Computed values

Q: What does DFT (r2SCAN) give for the (11-20) facet of Ti2NbMoC4 in R-3m (slab thickness = 6.1 Å)?
A: The mean distance to the nearest neighbour is 2.055 Å, the distance between the film's outermost nuclei is 4.628 Å and the shortest distance between two atoms is 1.985 Å.

Task: estimate the DFT (r2SCAN) result for the (110) facet of FeCo2Ni in P4mm (slab thickness = 3.5 Å).
Answer: density of states within about 0.2 eV of the Fermi level 0.916 states/eV per atom, spin polarisation near the Fermi level -78.68 % and largest spin moment on one atom 3.093 μB